Computed values

As measured, InAs (F-43m) has an ionisation energy of 5.42 eV. At the RPBE level, the wurtzite InAs(10-10) surface (3.8 Å thick film) shows an ionization energy of 5.04 eV.
At the DFT (PBE) level, the (010) surface of InGaS3 in Cm (3.8 Å film) shows an ionization energy of 5.74 eV.
In the lab, SnS2 (P-3m1) shows an ionisation energy of 6.54 eV. At the PBE+D3(BJ) level, an ultrathin sheet of 4H-SnS2 (4 layers thick) (remark: doubtful) shows an ionization energy of 6.60 eV.
At the PBE+D3 level, the MgTe(110) surface in F-43m, #216 (20.7 Å thick film) shows an ionization energy of 5.06 eV.
According to r2SCAN+D4, a sheet of InGaSe2 in P63mc (2 layers) (remark: doubtful) has an ionization energy of 6.07 eV.
At the PBE+D3(BJ) level, an ultrathin sheet of ordered GaTe0.5Se0.5 in P-3m1, #164 (2 layers thick) shows an ionization energy of 4.97 eV.
At the PBE+D3(BJ) level, a sheet of WSeS in P-3m1 (2 layers) shows an ionization energy of 5.61 eV.
According to DFT (PBEsol), the (010) surface of BaSbCl in Cc (5.3 Å film) (remark: doubtful: the cells may differ in a second way, such as a distortion that only some of them made, so their differences needn't come from the stated change) has an ionization energy of 4.07 eV.